{"formula": "Cd3MnS2Se2", "sg": "C2/m", "xc": "PET-OMat-S (machine-learned potential)", "mean atomic volume [Å³/atom]": 21}